Simulation summary

| compound | system | theory | remark | O-Zr bond length (min) [Å] | max. O-Zr bond distance [Å] | d(H···A) of the H-bond accepted from N [Å] |
|---|---|---|---|---|---|---|
| hydroxylated m-ZrO₂(1̄11) at a bridging OH coverage of 4.5 nm⁻² | surface O atom (bonded to 2 Zr; accepting an H bond from N; 0.4 Å below the adsorbate-free surface's top heavy atom) beside reacted Hf(NEtMe)4 (turned into C12H33HfN4 (with H from the slab, on O and Zr)), coverage 0.75 per nm² | r2SCAN+rVV10 | other products may be lower | 1.99 | 2.03 | 1.67 |